Simulation summary

Q: What does DFT-HSE06 give for rock-salt ZrS (Fm-3m) (remark: without LO-TO splitting)?
A: The highest optical phonon frequency at Γ is 254 cm⁻¹.

Q: What does DFT-PBEsol give for Rb2AgInCl6 (Fm-3m) (on the lattice of Rb2AgGaCl6) (remark: without LO-TO splitting)?
A: The highest optical phonon frequency at Γ is 330 cm⁻¹.